Simulation summary

- cesium lead thallium chloride (CsPbTlCl6) (P312), (11-20) surface, 3.6 Å thick film: PET-OMAD-S (machine-learned potential) E_surf 0.1 J/m^2
- intermetallic Ca2LaZn3 (P4/mmm), (101) surface, 10.3 Å thick film: DFT (PBEsol) E_surf 1.0 J/m^2
- yttrium titanium fluoride (YTiF6) (Fm-3m): DFT (PBEsol) electronic DOS in a window of about ±0.2 eV centered on the Fermi energy 0.880 states/eV per atom, spin polarization near EF 100 %, VRH shear modulus G 34.31 GPa, polycrystalline Young's modulus (Hill) 91.38 GPa, C11 233.7 GPa, C12 18.67 GPa
- intermetallic Pd2Ni2AgIn5 (P3m1), neutral point defect V_In (site 4 of 5), 30-site supercell, all Δμ = 0 relative to the elemental phases: BEEF-vdW formation energy 1.6 eV
- SrGaSiH (P3m1), (11-20) surface, 8.3 Å film: DFT (PBEsol) EA 3.5 eV
- ordered Zr0.75Ti0.25Te3 (Cm): r2SCAN meta-GGA electronic DOS in a window of about ±0.4 eV centered on the Fermi energy 0.283 states/eV per atom
- intermetallic TaAu2Cu (P4/mmm), (110) surface, 6.2 Å thick film: HSE06 hybrid DFT calculated band-gap energy 0.0 eV
- intermetallic WPt2 (Cmcm), (001) surface, 11.3 Å thick film: HSE06 hybrid DFT electronic DOS in a window of about ±0.2 eV centered on the Fermi energy 0.352 states/eV per atom
- As1 Br2 I1 Zn3 (Pm), neutral point defect I_i, 28-site supercell, all Δμ = 0 relative to the elemental phases: DFT-LDA (remark: doubtful: it includes the strain energy of another functional's geometry) formation energy 0.5 eV
- FeZn2 (I41/amd), (001) surface, 5.4 Å film: HSEsol calculated band-gap energy 0.0 eV
- Bi1 Cu1 F2 S1 (Cmcm), (100) surface, 5.8 Å thick film: HSE06 hybrid DFT calculated band-gap energy 3.4 eV
- ordered Ga0.5Al0.5P (R-3m): DFT (PBEsol) average volume per atom 21 Å^3/atom
- yttrium copper phosphide (YCu4P2) (P4_2/mnm), neutral point defect Cu_Y, 28 atoms/cell: r2SCAN+SOC electronic DOS in a window of about ±0.4 eV centered on the Fermi energy 0.228 states/eV per atom
- Ag1 Cu1 Hg1 Se4 Si1 (I-4), point defect In_Hg, sublattice concentration 1/4: DFT-LDA (remark: doubtful) M_tot per cell 0.000 Bohr magnetons, max. atomic spin moment ms 0.000 Bohr magnetons
- intermetallic V3Ru4Ni (I4/mmm), (100) surface, 10.5 Å thick film: r2SCAN meta-GGA E_vac − EF 4.8 eV
- V6MnIn (Pm-3), neutral In-on-Mn antisite, 32-atom cell, from the pure elements: DFT (PBEsol) formation energy 0.6 eV
- intermetallic Mg2MoPd9 (P4/mmm), point defect In_Mg, sublattice concentration 1/8: r2SCAN meta-GGA ΔE_sub -0.1 eV
- intermetallic MnCu2In (Fm-3m), (110) surface, 6.5 Å thick film: HSE06 hybrid DFT E_vac − EF 4.4 eV
- pyrite-type PbO2 (Pa-3), Mn substituting for Pb, 1 in 8: r2SCAN meta-GGA ΔE_sub -2.0 eV
- RuIr3 (P4/mmm), Au substituting for Ir (next to 8 Ir and 4 Ru), 1 in 24: r2SCAN+rVV10 ΔE_sub 1.4 eV
- Zr2Pt3Se10 (C2/m), sheet, 2 layers: r2SCAN+rVV10 cleaving energy 0.4 J/m^2
- calcium ruthenium rhodium arsenide (CaRuRhAs2) (I-4m2): MS-B86bl calculated band-gap energy 0.0 eV
- Mg3RhPt2 (P-3m1): SevenNet-0 (machine-learned potential) average volume per atom 16 Å^3/atom
- hafnium zirconium tin sulfide (HfZrSnS6) (R3), sheet, number of layers: 2: rVV10 calculated minimum direct energy gap 0.956 eV
- titanium zinc nitride (Ti3ZnN) (Pm-3m): DFT (PBEsol) electronic DOS in a window of about ±0.4 eV centered on the Fermi energy 0.696 states/eV per atom
- ZnSb2 (P21/c): r2SCAN meta-GGA E_form -0.1 eV/atom
- Na3HClF (C2/m): r2SCAN+D3(BJ) (remark: doubtful: it includes the strain energy of another functional's geometry) E_form -1.7 eV/atom
- ordered In0.6Ga0.4As (C2), (100) surface, 18.7 Å thick film: mBEEF (remark: doubtful: it includes the strain energy of another functional's geometry) E_surf 0.9 J/m^2
- intermetallic TiAuAl (I4mm), point defect Si_Al, sublattice concentration 1/9: SCAN (remark: doubtful: it includes the strain energy of another functional's geometry) ΔE_sub 0.6 eV
- intermetallic CaLaPt4 (F-43m), point defect Ni_Pt, sublattice concentration 1/16: DFT (PBEsol) ΔE_sub 0.9 eV
- Ca2YCu9 (C2/m), neutral Ca vacancy, 36-atom cell, from the pure elements: PET-OMat-S (machine-learned potential) formation energy 1.0 eV
- D88 pentatitanium trisilicide, point defect Au_Ti (15-fold site), sublattice concentration 1/20: r2SCAN meta-GGA length of lattice vector a 7.438 Å, lattice parameter c 5.135 Å, average distance from the impurity site to the 15 nearest atoms 3.027 Å, relative change in volume per atom -0.022 %